EV93 run on Mg2Cd2SeTe3 (space group Amm2) finished: calculated energy band gap = 1.80 eV
hybrid DFT (HSE06) run on Sc2Co2Zn, thin film exposing the (100) face, thickness t ≈ 10 Å (ordered-cell indices), Mn substitution at the outermost Co sites finished: calculated energy band gap = 0.00 eV
DFT (r2SCAN) run on Hf3Au2Al (space group Fd-3m), Cu on the Au site (Cu_Au), sublattice concentration 1/8 finished: lattice parameter a = 12.19 angstrom, average distance from the dopant site to its 12 nearest neighbors = 2.846 angstrom, relative variation of the volume per atom = -1.271 %
DFT (PBEsol) run on La8Pd2Se2S3O (space group C2/m) finished: E_f = -1.79 eV per atom